| compound | symmetry | system | functional | remark | result |
|---|---|---|---|---|---|
| wurtzite GaN | P63mc | Mg on Ga's site next to Zn on Ga's site, charge 0, spin 1, about Cs symmetry, nucleus: N with 2 Ga at 1.92 Å, 1 Zn at 2.08 Å and 1 Mg at 2.09 Å, with the most spin | DD-PBE0 on HSE06 geometries | probably depends on the cell's size | isotropic ¹⁴N hyperfine coupling a 8.44 MHz; axial ¹⁴N hyperfine coupling b (A∥ = a + 2b) 13.3 MHz; quadrupole coupling eQVzz/h of ¹⁴N 3.77 MHz; net spin on the atom (in its Voronoi cell) 0.593 electrons |
| a-Ga-Zn-O (cation ratio Ga:Zn = 1:1) | - | O atom (bonded to 1 Ga and 3 Zn at 1.88 to 2.13 Å), undefected host, quenched structure no. 3 | r²SCAN | such values missed their lab check; a learned potential made the glass | quadrupole coupling C_Q of ¹⁷O -1.71 MHz; field-gradient asymmetry η 0.85 |